the reaction NH2* + O* → NH* + OH* on Al-terminated D023-ZrAl3(110) was studied in rev-vdW-DF2 (remark: this method missed its lab check), where its Ea relative to separately adsorbed reactants equals 1.33 eV. An O atom (of a hydroxyl; neighbours Ga at 1.96 Å (which has 5 O), Ga at 2.05 Å (6 O), Ga at 2.14 Å (5 O); H at 0.992 Å; 0.99 Å from the defect) at interstitial H (charge +1; as a hydroxyl; nearest metals Ga at 2.4 Å, Ga at 2.4 Å, Ga at 2.5 Å, Ga at 2.5 Å and Ga at 2.6 Å) in amorphous Ga2O3 (1 eV broadening, energy scale calibrated to ZnO's measured peak) was studied in r²SCAN with a full core hole (remark: not checked against measurements; a learned potential made the glass), where its O K-edge absorption cross section at the 1st of 3 peaks equals 1.29 Mb, its σ_peak (O K-edge, 2nd of 3 peaks) equals 1.10 Mb and its O K-edge XANES peak cross-section (peak 3 of 3) equals 0.54 Mb. Within LAK on r²SCAN geometries, a Zn atom (neighbours O at 1.92, 1.92 and 2.03 Å; H at 1.70 Å; nearest metal Ga at 2.96 Å; 1.7 Å from the defect) at an O vacancy holding one H (charge -1; as H on metal; the missing O was bonded to 2 In and 2 Zn; nearest metals Zn at 1.8 Å, Zn at 1.9 Å, In at 2.4 Å, In at 3.1 Å and Zn at 3.5 Å) in amorphous In-Ga-Zn oxide (In:Ga:Zn = 2:1:3) (remark: such values missed their lab check; a learned potential made the glass; the structure isn't a minimum in HSE06; it may ionize in a larger cell; metals trap two of the electrons, and in HSE06 such forms are almost never as stable as charge +1) is found to have a ⁶⁷Zn C_Q of 23.2 MHz and a quadrupolar asymmetry parameter ηQ of 0.61. Within LAK on r²SCAN geometries, a Zn atom (neighbours O at 1.91, 1.92, 1.99 and 2.13 Å; nearest metal Zn at 2.77 Å; 3.87 Å from the defect) at an O vacancy (charge +2; the missing O was bonded to 3 Ga; nearest metals Ga at 1.8 Å, Ga at 2.2 Å, Ga at 2.5 Å, Zn at 2.9 Å and Zn at 3.8 Å) in amorphous Ga-Zn oxide (Ga:Zn = 1:1) (remark: such values missed their lab check; a learned potential made the glass; includes a lasting rearrangement of the glass) is found to have a ⁶⁷Zn C_Q of 23.0 MHz and a quadrupolar asymmetry parameter ηQ of 0.55. The reaction CH3* + H* → CH4(g) (recombinative desorption) at two top atoms that face each other across a trough (Ga-CH3 and P-H) on otherwise clean GaP(110) (1.25 nm² cell) was studied in HSE06-D3(BJ)//r²SCAN+rVV10 (remark: its k-points omit Γ, so the gap may be too wide), where its lowest unoccupied energy level of the product slab with respect to vacuum, without any gaseous by-product equals -3.69 eV. Within r²SCAN+rVV10, adsorbed SF6 on clean GaAs(110) (coverage 0.74 per nm², reacted: split into SF3 (unbound) and 3 × F (on Ga), 3 S-F bonds opened) (remark: this method missed its lab check; other products may be lower) is found to have a reactive adsorption energy from the gas (negative if exothermic) of -2.50 eV. Within r²SCAN, the Sb vacancy at the Al core of the 30° Shockley partial in AlSb in F-43m (Burgers vector 1/6⟨112⟩, line along ⟨110⟩, glide plane (111), core structure: glide set, with its core atoms paired along the line, one defect per 17.5 Å of line) (remark: not checked against measurements; includes the potential of a charged line, which depends on the cell) is found to have an ε(+1/-1) − E_VBM,bulk at the core of 0.55 eV. Within B3LYP-D4/C-PCM, the intermediate in the aqueous cleavage of the Si-O bond of Si(CH3)(OH)2-OSiH3 (a cluster model of a low-k organosilicate) by H3PO4 (6 further explicit waters, etchant at 1 mol/L, associative path; at this point: adduct) (remark: a structure keeps a stray imaginary mode) is found to have a r(Si–O_leaving) of 2.053 Å.